Q: What does r²SCAN ΔSCF give for an O atom (of a hydroxyl; neighbours Ga at 1.87 Å (which has 4 O), Zn at 2.08 Å (4 O), Zn at 2.20 Å (4 O); H at 0.974 Å; 0.97 Å from the defect) at interstitial H (charge +1; as a hydroxyl; nearest metals Zn at 2.5 Å, Ga at 2.5 Å, Zn at 2.6 Å, Zn at 2.9 Å and Zn at 3.1 Å) in Ga-Zn-O in the amorphous phase (Ga:Zn at. ratio 1:2) (remark: a learned potential made the glass; without the cell's charged background, about 0.2 eV higher per unit of positive charge)?
A: The oxygen 1s core-level binding energy minus its mean value in the film without defects is 1.82 eV.

Task: estimate the HSE06 ΔSCF result for an O atom (bonded to 1 Zr at 1.91 Å and 1 Hf at 1.95 Å with an angle of 154°; 2.2 Å from the defect's centre; 0.8 Å into the orthorhombic Hf0.5Zr0.5O2 from the interface) at an O vacancy (charge +2; 3.0 Å into the orthorhombic Hf0.5Zr0.5O2 from the interface) in a stack of orthorhombic Hf0.5Zr0.5O2(100) on amorphous SiO2 (remark: atoms' shifts narrowly missed their lab check; one small model of the interface; the alloy is an ordered stand-in).
Answer: ΔE_B(O 1s) relative to the mean defect-free o-Hf0.5Zr0.5O2 line -0.18 eV

Q: What does PBEsol ΔSCF on HSE06 geometries give for an O atom (bonded to 1 Si at 1.59 Å and 1 Hf at 1.99 Å with an angle of 141°; 4.6 Å from the defect's centre; 1.3 Å into the amorphous SiO2 from the interface) at an O vacancy (charge -1; spin moment 1 μB; 0.6 Å into the amorphous SiO2 from the interface) in a stack of (001)-oriented monoclinic HfO2 on amorphous SiO2 (remark: atoms' shifts narrowly missed their lab check; one small model of the interface; the mean of any spin-split line)?
A: The O 1s chemical shift relative to the same atom in the absence of the defect is -0.32 eV.

Task: estimate the PBEsol ΔSCF on r²SCAN+rVV10 geometries result for an O atom (bonded to C; one of 2 alike) of intact adsorbed Co(CO)3(NO) on amorphous HfO2 with a surface OH density of 6.7 nm⁻² (surface coverage 0.84 nm⁻²) (remark: not checked against measurements; one small patch, and a learned potential made the glass; less sure, as electrons probably drifted into a level that the hole pulls down).
Answer: O 1s binding energy minus that of O bonded to C in gaseous Co(CO)3(NO) -1.12 eV

Q: What does HSE06 ΔSCF on r²SCAN geometries give for the (N_O + Ga_Hf) complex in HfO4Zr in Pc (polar orthorhombic phase, Hf and Zr in alternate (001) planes, charge +2, on the O site with 2 Hf at 2.12 to 2.24 Å and 2 Zr at 2.15 to 2.26 Å, atom: O with 1 N at 1.47 Å, 1 Hf at 2.25 Å and 2 Zr at 2.26 to 2.30 Å, 1.5 Å from the defect) (remark: such values missed their lab check)?
A: The oxygen 1s core-electron binding energy minus its value at the same site in the defect-free lattice is 2.28 eV and the O 1s core-level shift with respect to the site-averaged pristine bulk value is 2.51 eV.

Task: estimate the r²SCAN ΔSCF result for an O atom (neighbours In at 2.06 Å (which has 5 O), In at 2.08 Å (5 O), In at 2.36 Å (6 O), In at 2.51 Å (6 O)) in amorphous In-Zn oxide (In:Zn = 1:1) (defect-free, quenched sample 5) (remark: not checked against measurements; a learned potential made the glass).
Answer: oxygen 1s core-level binding energy minus its mean value in the film without defects -0.17 eV

Q: What does PBEsol ΔSCF on HSE06 geometries give for an O atom (bonded to 1 H at 0.97 Å, 1 Ga at 1.83 Å and 1 In at 2.23 Å; bonded to the added H; 2.0 Å into the amorphous InGaZnO4 from the interface) at an O vacancy with added H (charge +3; 2.4 Å into the amorphous InGaZnO4 from the interface) in a stack of a-SiO2-coated a-InGaZnO4 (model structure 2) (remark: atoms' shifts narrowly missed their lab check; one small model of the interface; includes a wider rearrangement of the stack; an unsure alignment; atoms move off their sites; the passivant doesn't stay bonded at the defect)?
A: The O 1s chemical shift relative to the same atom in the absence of the defect is 1.72 eV, the ΔE_B^initial(O 1s) vs. the same atom without the defect is 1.05 eV and the final-state (screening) contribution to the O 1s binding energy shift relative to the same atom in the defect-free structure is 0.67 eV.

Task: estimate the r²SCAN ΔSCF on r²SCAN+rVV10 geometries result for an O atom (bonded to H and C, and to Ga of the surface; donating an H bond to O) of intact adsorbed iPrOH on pristine (010) facet of β-phase Ga2O3 (surface coverage 0.73 nm⁻²) (remark: not checked against measurements; the surface is metastable, as it has a lower form).
Answer: core-electron binding-energy shift of O 1s relative to O bonded to H and C in isopropanol vapour 0.13 eV, initial-state part of the O 1s shift (relative to O bonded to H and C in gaseous iPrOH) 2.19 eV and final-state (screening) part of the O 1s shift (relative to O bonded to H and C in gaseous iPrOH) -2.06 eV